DFT results

| Crystal | Space group | Theory | Mean Bader charge on calcium atoms [e] | Mean Bader charge on platinum atoms [e] | Mean Bader charge on germanium atoms [e] | Mean Bader charge on boron atoms [e] |
|---|---|---|---|---|---|---|
| Ca3Pt9GeB2 | P-3m1 | r2SCAN | 1.44 | -0.60 | 0.48 | 0.28 |